Computed values

ZnMn3Te4 [P-3m1] by PBE -> volume per atom 23 A^3/atom
hexagonal NiCu [P-6m2, no. 187] by revPBE (remark: doubtful: it includes the strain energy of another functional's geometry) -> total energy with respect to the P4/mmm structure -31.78 meV per atom